DFT results

crystal; symmetry; method; calculated DD-RSH-CAM minimum direct gap minus fundamental gap [eV]
YZnPO; R-3m, no. 166; DD-RSH-CAM with spin-orbit coupling; 0.05
wurtzite-stannite Cu2MgSiS4; -; DD-RSH-CAM with spin-orbit coupling; 0.00
CuMgGaTe3; Cm, no. 8; DD-RSH-CAM with spin-orbit coupling; 0.09
2H-LiTaS2; P63/mmc; DD-RSH-CAM with spin-orbit coupling; 0.96
ScVO4; P2/c; DD-RSH-CAM; 0.19
delafossite AgInO2; R-3m; DD-RSH-CAM with spin-orbit coupling; 0.96
pyrochlore scandium pyrogermanate; -; DD-RSH-CAM with spin-orbit coupling; 0.12
Mg2SeS; P-4m2, no. 115; DD-RSH-CAM with spin-orbit coupling; 0.00